We ran HSE06-D3(BJ)//r2SCAN+rVV10 on the reaction O-H* + Hf(MeCp)2Me2 → O-Hf(MeCp)2Me* + CH4 (Hf(MeCp)2Me2 = dimethylbis(methylcyclopentadienyl)hafnium) at a full inhibitor layer of acetic acid (bound by AcOH + OH* → C2H3O2* + H2O; 3.4 per nm²), less one molecule per cell, on a-SiO₂ (4.1 OH/nm²) (1.45 nm² of surface per supercell) (remark: not checked against measurements; an unconfirmed saddle; one patch of a glass that a learned potential made; the slab has a lower form) and found that its saddle-point energy relative to the isolated reactants is -0.12 eV, its activation barrier from the adsorbed state is 0.74 eV and its transition-state energy difference between the inhibited and uninhibited surfaces (inhibited − uninhibited, each at its best site) is 0.47 eV.